Computed values

ωB97M-V//ωB97X-D3(BJ) predicts that the reaction SiH2(OH2)(g) + e⁻ → SiH2⁺(g) + H2O(g) + 2e⁻ (remark: not checked against measurements) has a 0 K thermochemical threshold energy of 9.63 eV.

transition-state theory on r2SCAN+rVV10 gives the reaction Si-CH3 + NH3 → Si-NH2 + CH4 of one molecule with one Si-CH3 bond in hydrogenated amorphous silicon carbon nitride (SiCN:H) with 39 at.% H (model composition Si36N22C28H54) (one representative site, d(Si–C) = 1.87 Å, attacked Si bound to 2 N + 2 C, leaving C to 3 H + 1 Si, ∠Si–C–X = 110°, 111°, 113°) (remark: not checked against measurements; the glass is a bond-switching model; no tunnelling or back reaction) a log10 prefactor (s⁻¹, incl. ZPE term, 900 °C) of 13.5.

PBEsol on rescaled r2SCAN geometries gives a free-standing (111) slab, 3.11 nm thick, of Ir (Fm-3m) (14 atomic layers thick, top surface covered by an ordered hydrogen overlayer at 7.8 atoms nm⁻², T = 300 K, current ∥ [1-21]) (remark: not checked against measurements) a ballistic conductance per unit width at E − E_F = -0.2 eV of 59.9 G₀/nm, a ballistic conductance per unit width at E − E_F = -0.1 eV of 59.9 G₀/nm, a ballistic conductance per unit width at E − E_F = +0.1 eV of 61.2 G₀/nm and a ballistic conductance per unit width at E − E_F = +0.2 eV of 60.7 G₀/nm.

LDA gives a bilayer of α-In2Se3 (fourfold side up) on α-In2Se3 (fourfold side down) in AbBcA CaBbC stacking (sites lettered from the bottom, anions in capitals) (remark: not checked against measurements) an energy relative to AbBcA BcAaB stacking of 22.66 meV per unit cell, a vertical distance between the nearest atomic planes of adjacent layers of 2.883 Å, a rigid-layer shear mode frequency of 11.8 cm-1 and a layer-breathing mode (LBM) frequency for rigid layers of 23.9 cm-1.

r2SCAN-D4//ωB97X-D3(BJ) gives electron-impact ion-pair formation from gas-phase BOF giving BO⁺ and F⁻ (remark: not checked against measurements) a 0 K thermochemical threshold energy of 16.76 eV.

r2SCAN+rVV10 gives fluorinated bixbyite In2O3(111) (3.4 bridging F/nm²) after adsorption of 2.3 HF/nm² (in-plane supercell area: 1.78 nm2) (remark: a rebuilt layer, which a real surface needn't reach) a q_F from Bader charge analysis, averaged over added F with 1 In in the first coordination shell of -0.76 e and a mean bonded F-In interatomic distance, added F attached to 1 In of 2.014 Å.

transition-state theory on r2SCAN+rVV10 predicts that the reaction Hf(NMe2)4 → C8H23HfN4* + H* (by C-H scission; Hf(NMe2)4 = tetrakis(dimethylamido)hafnium) at a full inhibitor layer of diethyl sulfide (bound by Et2S → C2H5S* + C2H5*; 2.7 per nm²) on clean W(110) (cell footprint 1.48 nm², gas pressure set to 10 Pa) (remark: not checked against measurements; assumes that the H is carried off; the inhibitors move aside, over an unknown barrier; with estimated vibrations) has a lg(r_net / s⁻¹) per site, competing pathways excluded, T = 150 °C of -13.5, a lg(r_net / s⁻¹) per site, competing pathways excluded, T = 250 °C of -12.2 and a lg(r_net / s⁻¹) per site, competing pathways excluded, T = 350 °C of -11.3.

r2SCAN predicts that an O atom (bonded to 1 In, 1 Ga and 1 Zn at 1.86 to 2.08 Å) in underdense amorphous InGaZnO4 of density 5.53 g/cm³ (non-defective cell, melt-quench realization 6) (remark: such values missed their lab check; a learned potential made the glass) has an oxygen-17 quadrupolar coupling C_Q of 4.93 MHz and a quadrupolar asymmetry of 0.35.